With HSE06 ΔSCF on r²SCAN+rVV10 geometries, we obtain for a C atom (bonded to O and 2 C, and to O of the surface) of intact adsorbed hexafluoroacetylacetone (enol) on fluorine-terminated m-HfO2(001) with a bridging F density of 7.6 nm⁻² (adsorbed at an areal density of 0.95/nm²) (remark: not checked against measurements; one of several forms of this termination; the surface is metastable, as it has a lower form; at best metastable, as a reacted form is lower) a change in carbon 1s binding energy from that of carbon bonded to O and 2 C in gaseous hexafluoroacetylacetone at heavy-atom distances of 1.31, 1.36 and 1.52 Å of 0.47 eV.
Calculations on a C atom (in C3H9Si; bonded to 3 H and Si; one of 3 alike) of the adsorbed product of the step SiMe3(NMe2) → SiMe3* + NMe2* on clean (0001) surface of α-quartz SiO2, reconstructed into siloxane bridges (adsorbed at an areal density of 0.70/nm²) with PBEsol ΔSCF on r²SCAN+rVV10 geometries (remark: not checked against measurements; the product may have lower forms) yield a C 1s binding energy shift vs. C bound to 3 H and Si in gas-phase DMATMS of -0.16 eV.
Calculations on a C atom (in a molecule with no bond to the surface; bonded to 3 F and C; one of 2 alike) of intact adsorbed hexafluoroacetylacetone (enol) on hydroxylated α-Al2O3(0001) termination with 15.3 μ-OH/nm² (adsorbed at an areal density of 0.73/nm²) with PBEsol ΔSCF on r²SCAN+rVV10 geometries (remark: not checked against measurements; at best metastable, as a reacted form is lower; less sure, as electrons probably drifted into a level that the hole pulls down) yield a core-level shift of C 1s with respect to the C bonded to 3 F and C in gaseous hexafluoroacetylacetone, averaged over 2 such atoms of -1.31 eV.
Calculations on a C atom (in C4H11NSi; bonded to 3 H and C; 1.7 Å above the adsorbate-free surface's top heavy atom) of reacted SiH3(NEt2) (split into C4H11NSi (on O and Ru) and 2 × H (on Ru)) on Ru(0001), with a quarter layer of O in hcp hollows (2×2) (coverage 0.99 per nm²) with PBEsol ΔSCF on r²SCAN+rVV10 geometries (remark: not checked against measurements; other products may be lower) yield a core-level C 1s binding-energy shift (relative to C bonded to 3 H and C in gaseous SiH3(NEt2), after adding the adsorbate-free surface's work function) of -0.79 eV.